Calculated properties

H-precovered 4H-SiC(0001) surface with bilayer steps, bare only where the reaction needs open sites, reaction CH3* + H* → CH2* + H2(g) (elimination from an adsorbed fragment; the group's H leaves with the other site's H) at two neighbouring atoms of a step's edge (C-CH3 and C-H), 2.62 nm² cell by r2SCAN+rVV10 (remark: the saddle may be that of another motion) => H-H distance at the transition state (a bond that the reaction forms) 0.77 Å, C-H distance at the transition state (a bond that the reaction breaks, shorter of two) 2.19 Å, C-H distance at the transition state (a bond that the reaction breaks, longer of two) 2.37 Å, lower bound on the transition state's imaginary frequency 247 cm-1
CaF2 [Fm-3m], Y on the Ca site adjacent to O on the F site (YCa–OF), charge +1, Cs symmetry, local vibrational mode: the only one by r2SCAN (remark: may lie within the host's longitudinal optical band) => isotope shift of the harmonic wavenumber (¹⁸O in place of ¹⁶O at the defect's O) -5.4 cm-1